DFT results

When CaAl2P2 (P63/mmc) is calculated with HSE06, the calculated lowest direct bandgap is 2.521 eV.
When NdOI (P4/nmm) (on the lattice of NdOAt) is calculated with HSE06+D3(BJ), the net spin moment is 1.00 μB per atom.
When KLiWO4 (I-4) is calculated with PET-OMAD-S (machine-learned potential), the cell volume per atom is 18.9 Å^3/atom.
We ran optPBE-vdW on TiAu4 (I4/m) (-1% biaxial strain in the (001) plane) (remark: doubtful: the average over energy may be far from the value at the Fermi level itself, and can even change the other way) and found that its electronic density of states near the Fermi level (within about 0.2 eV) is 0.758 states/eV per atom.
We ran SevenNet-l3i5 (machine-learned potential) on Ta5Mn (Cmmm) (-4.5% biaxial strain in the (001) plane) and found that its strain energy is 32.70 meV per atom and its average in-plane stress (σxx + σyy)/2 (tensile > 0) is -5.785 GPa.
When MoVPt2S8 (P2) is calculated with HSE06 (remark: doubtful), the net spin moment is 0.08 μB per atom.
When La6Al2NO (Fm-3m) (-3% biaxial strain in the (110) plane) is calculated with PBEsol (remark: doubtful), the electronic density of states near the Fermi level (within about 0.2 eV) is 0.458 states/eV per atom.
We ran r2SCAN on NbMoCo4 (F-43m) (on the lattice of MnNbCo4) and found that its electronic density of states near the Fermi level (within about 0.2 eV) is 1.786 states/eV per atom.
We ran LDA (VWN) on HfTa4W5 (P4/mmm) and found that its electronic density of states near the Fermi level (within about 0.2 eV) is 0.888 states/eV per atom.
We ran SevenNet-l3i5 (machine-learned potential) on BaPb3S4 (P4/mmm) and found that its lowest zone-center optical phonon frequency (negative if imaginary) is -69.61 cm^-1.
When CaRhO6Br (P312) (on the lattice of SrRhO6Br) is calculated with MACE-MPA-0+D3(BJ) (machine-learned potential), the elastic stiffness constant C44 is 15.48 GPa, the Poisson's ratio from the Hill-averaged bulk and shear moduli is 0.255, the longitudinal wave speed cL in a polycrystal is 4.317 km s⁻¹, the polycrystalline shear wave velocity is 2.477 km s⁻¹ and the θD^el is 338.4 K.
We ran sX-LDA on HfSi3C4 (Amm2) and found that its calculated lowest direct bandgap is 2.208 eV and its hole effective mass mh* harmonically averaged over directions is 1.273 m_e.
We ran LDA on AgCu5P (P4/mmm) and found that its electronic density of states near the Fermi level (within about 0.2 eV) is 0.332 states/eV per atom.
When PbCdSe2 (C2/m) (on the lattice of PbHgSe2) is calculated with r2SCAN, the mean nearest-neighbour distance is 2.907 Å and the average of the 6 shortest interatomic distances from the Cd site is 2.919 Å.
When CeLi2In (P4/mmm) is calculated with PBEsol, the elastic stiffness constant C13 is 25.56 GPa, the elastic stiffness constant C33 is 34.91 GPa, the elastic stiffness constant C44 is 32.93 GPa, the Poisson's ratio from the Hill-averaged bulk and shear moduli is 0.190, the longitudinal wave speed cL in a polycrystal is 3.521 km s⁻¹ and the polycrystalline shear wave velocity is 2.178 km s⁻¹.
When LaZnGe (P63/mmc) is calculated with r2SCAN, the lowest zone-center optical phonon frequency (negative if imaginary) is 70.78 cm^-1.